First-principles data

Ra2LaSbO6 (R-3); r2SCAN (remark: doubtful); hole mass (harmonic mean over directions) 1.883 m_e; shear modulus (Hill average) 63.16 GPa; Young's modulus (Hill average) 162.8 GPa; elastic constant C11 208.4 GPa; elastic constant C12 82.81 GPa
Al2BP3 (I-4m2); mBJ; hole mass (harmonic mean over directions) 0.405 m_e
orthorhombic MgZn2SSe2 (Cmc21); r2SCAN; hole mass (harmonic mean over directions) 0.467 m_e; highest zone-centre vibration of the computed cell 340.5 cm⁻¹
monoclinic Cd3In3P3SeS2 (Cm); LDA; hole mass (harmonic mean over directions) 0.111 m_e
rhombohedral CuTaN2 (R-3m); PBEsol (remark: doubtful: the gap is so narrow that the bands may be inverted); hole mass (harmonic mean over directions) 0.739 m_e
rhombohedral KNa2Au3P2 (R-3m); r2SCAN+SOC; hole mass (harmonic mean over directions) 0.168 m_e
rhombohedral Ti2Pt2GePb (R3m); EV93; hole mass (harmonic mean over directions) 0.691 m_e
trigonal ordered Cs0.5K0.5RbTe (P-3m1); r2SCAN; hole mass (harmonic mean over directions) 0.585 m_e; shear modulus (Hill average) 5.65 GPa; Young's modulus (Hill average) 14.89 GPa; elastic constant C11 27.76 GPa; elastic constant C12 19.43 GPa
monoclinic ordered BeTe0.25S0.75 (Pm); LDA; hole mass (harmonic mean over directions) 0.370 m_e
rhombohedral Sr2MgN6C6O6 (R-3); r2SCAN; hole mass (harmonic mean over directions) 2.865 m_e
tetragonal ordered Cs0.5K1.5S (P-4m2); PBEsol; hole mass (harmonic mean over directions) 2.073 m_e; shear modulus (Hill average) 7.32 GPa; Young's modulus (Hill average) 19.40 GPa; elastic constant C11 28.86 GPa; elastic constant C12 15.70 GPa
monoclinic Li3GaP2O8 (C2/m); MGGAC; hole mass (harmonic mean over directions) 1.903 m_e
BeZnSnSiP4 (I-4); PBEsol+D3(BJ); hole mass (harmonic mean over directions) 0.238 m_e
monoclinic InGa2Te2Se (Cm); PBEsol+D3(BJ); hole mass (harmonic mean over directions) 0.538 m_e
rhombohedral YAuO2 (R-3m); r2SCAN (remark: doubtful); hole mass (harmonic mean over directions) 0.589 m_e
BiScO2S (P4mm); PBEsol; hole mass (harmonic mean over directions) 0.589 m_e; shear modulus (Hill average) 27.38 GPa; Young's modulus (Hill average) 75.31 GPa; elastic constant C11 177.6 GPa; elastic constant C12 78.03 GPa